Computed values

Crystal; Case; Theory; Remark; E_kin,⊥(HfF) at t = 13.3 fs [eV]; E_kin,⊥(HfF) at t = 28.3 fs [eV]; E_kin,⊥(HfF) at t = 44.8 fs [eV]; E_kin,⊥(HfF) at t = 64.3 fs [eV]; E_kin,⊥(HfF) at t = 82.3 fs [eV]; E_kin,⊥(HfF) at t = 107.8 fs [eV]
amorphous HfO2 with 6.7 OH per nm², then modified (OH replaced by F: 0.8 per nm²); recoil ejection of HfF from the surface, kick along the outward normal to the group HfF as a whole, which has 6 Hf-O bonds to the surface and whose Hf lies 1.67 Å below the highest atom, 1.19 nm² cell at 0 K, one trajectory after a recoil of 15.4 eV; r2SCAN molecular dynamics; "may be off, as the trajectory didn't conserve energy well; the fragment may still share charge with the slab where its flight was stopped; a learned potential made the glass"; 13.57; 10.64; 8.08; 7.19; 5.99; 2.87